Mo2ZrSe4Te2, neutral missing Te atom (VTe) (next to 1 Mo and 2 Zr) in a sheet, 27-atom cell, from the pure elements / HSE06 (remark: doubtful: it includes the strain energy of another functional's geometry) / E_f 1.7 eV
BaAgZn2 (R-3m), neutral Zn-on-Ag antisite, 32-atom cell, from the pure elements / r2SCAN / E_f -0.1 eV
Bi2Sc2Sr2S (I4/mmm), neutral missing S atom (VS), 35-atom cell, from the pure elements / PET-OMat-S (machine-learned potential) / E_f 3.6 eV
In4AgNi (P4/mmm), neutral Ni-on-Ag antisite defect (NiAg), 24-atom cell, from the pure elements / r2SCAN / E_f -0.3 eV
AgY5Mg4 (P4/mmm), neutral missing Mg atom (VMg) (8-fold site), 40-atom cell, from the pure elements / LDA (remark: doubtful: it includes the strain energy of another functional's geometry) / E_f 1.8 eV
InSc2MgN (P4/mmm), neutral Mg-on-Sc antisite defect (MgSc), 30-atom cell, from the pure elements / r2SCAN / E_f 1.5 eV
Rh9MoTa2 (P4/mmm), neutral missing Rh atom (VRh) (site 2 of 4), 48-atom cell, from the pure elements / SevenNet-l3i5 (machine-learned potential) / E_f 1.8 eV
TiIrRhGa (I-4m2), neutral Rh-on-Ti antisite, 32-atom cell, from the pure elements / PBEsol / E_f 2.2 eV